{"formula": "alpha-Zn3P2", "sg": "P42/nmc", "case": "-2% biaxial strain in the (001) plane", "observed": "unstrained Zn3P2 (tetragonal, P42/nmc): a = 8.1, c = 11.45 Å, density = 4.55 g/cm³ (286 K)", "xc": "HSE06 hybrid DFT", "unit-cell parameter a [Å]": 7.927, "cell length c [Å]": 11.62, "calculated density [g cm⁻³]": 4.696, "average nearest-neighbour interatomic distance [Å]": 2.351, "shortest P–neighbor distance in the first coordination shell [Å]": 2.319, "longest P–neighbour distance in the first coordination sphere [Å]": 2.576}
{"formula": "trigonal Sn3Si5C6Ge2", "sg": "P3m1", "case": "(0001) biaxial strain, ε = +0.8%", "xc": "r2SCAN+rVV10", "unit-cell parameter a [Å]": 3.311, "cell length c [Å]": 25.51, "calculated density [g cm⁻³]": 4.895, "average nearest-neighbour interatomic distance [Å]": 2.016, "shortest Si–neighbor distance in the first coordination shell [Å]": 1.862, "out-of-plane strain normal to (0001) [%]": -0.222}